{"formula": "YFeSi₃", "sg": "I4mm", "xc": "r²SCAN", "imaginary dielectric function ε_2 (interband only) at 0.5 eV": 18, "imaginary dielectric function ε_2 (interband only) at 0.75 eV": 27, "imaginary dielectric function ε_2 (interband only) at 1 eV": 32, "imaginary dielectric function ε_2 (interband only) at 1.25 eV": 26, "imaginary dielectric function ε_2 (interband only) at 1.5 eV": 26, "imaginary dielectric function ε_2 (interband only) at 2 eV": 28}
{"formula": "Pt7GaGe2Bi2", "sg": "I4/mmm", "xc": "r²SCAN", "imaginary dielectric function ε_2 (interband only) at 3 eV": 14, "imaginary dielectric function ε_2 (interband only) at 5 eV": 6.3}
{"formula": "CaPt2Zn3", "sg": "P6/mmm", "xc": "r²SCAN", "imaginary dielectric function ε_2 (interband only) at 3 eV": 6.2, "imaginary dielectric function ε_2 (interband only) at 5 eV": 6.3}
{"formula": "NbMo2Cr", "sg": "F-43m", "xc": "r²SCAN", "imaginary dielectric function ε_2 (interband only) at 3 eV": 27, "imaginary dielectric function ε_2 (interband only) at 5 eV": 17}
{"formula": "Mg₂Pd₂Bi", "sg": "P4/mbm", "xc": "r²SCAN", "imaginary dielectric function ε_2 (interband only) at 0.5 eV": 39, "imaginary dielectric function ε_2 (interband only) at 0.75 eV": 42, "imaginary dielectric function ε_2 (interband only) at 1 eV": 70, "imaginary dielectric function ε_2 (interband only) at 1.25 eV": 36, "imaginary dielectric function ε_2 (interband only) at 1.5 eV": 28, "imaginary dielectric function ε_2 (interband only) at 2 eV": 17}
{"formula": "MgSn₃Se₄", "sg": "R3̄m", "xc": "r²SCAN+rVV10", "imaginary dielectric function ε_2 (interband only) at 0.5 eV": 1.4, "imaginary dielectric function ε_2 (interband only) at 0.75 eV": 1.4, "imaginary dielectric function ε_2 (interband only) at 1 eV": 1.6, "imaginary dielectric function ε_2 (interband only) at 1.25 eV": 6.0, "imaginary dielectric function ε_2 (interband only) at 1.5 eV": 9.6, "imaginary dielectric function ε_2 (interband only) at 2 eV": 22}
{"formula": "Zr₆RhP₂", "sg": "P6̄2m", "xc": "r²SCAN", "imaginary dielectric function ε_2 (interband only) at 0.5 eV": 66, "imaginary dielectric function ε_2 (interband only) at 0.75 eV": 44, "imaginary dielectric function ε_2 (interband only) at 1 eV": 38, "imaginary dielectric function ε_2 (interband only) at 1.25 eV": 35, "imaginary dielectric function ε_2 (interband only) at 1.5 eV": 34, "imaginary dielectric function ε_2 (interband only) at 2 eV": 22}
{"formula": "CuAu5Si", "sg": "P4/mmm", "xc": "r²SCAN", "imaginary dielectric function ε_2 (interband only) at 3 eV": 8.2, "imaginary dielectric function ε_2 (interband only) at 5 eV": 4.7}
{"formula": "FeCo2", "sg": "Cmcm", "xc": "r²SCAN", "imaginary dielectric function ε_2 (interband only) at 3 eV": 18, "imaginary dielectric function ε_2 (interband only) at 5 eV": 4.6}
{"formula": "Ta12W", "sg": "R-3m", "xc": "r²SCAN", "imaginary dielectric function ε_2 (interband only) at 0.5 eV": 72, "imaginary dielectric function ε_2 (interband only) at 0.75 eV": 44, "imaginary dielectric function ε_2 (interband only) at 1 eV": 42, "imaginary dielectric function ε_2 (interband only) at 1.25 eV": 40, "imaginary dielectric function ε_2 (interband only) at 1.5 eV": 42, "imaginary dielectric function ε_2 (interband only) at 2 eV": 34}
{"formula": "Au₃Zn₂Al", "sg": "Cmmm", "xc": "r²SCAN", "imaginary dielectric function ε_2 (interband only) at 3 eV": 9.0, "imaginary dielectric function ε_2 (interband only) at 5 eV": 3.0}
{"formula": "InZrTe₂", "sg": "R3m", "xc": "r²SCAN+rVV10", "imaginary dielectric function ε_2 (interband only) at 3 eV": 12, "imaginary dielectric function ε_2 (interband only) at 5 eV": 9.7}